- atomic B on the Ru(10-11) surface, 1.5 B atoms/nm², most stable site: rev-vdW-DF2 maximal displacement magnitude among host atoms 0.09 Å, lattice distortion energy of the host 0.17 eV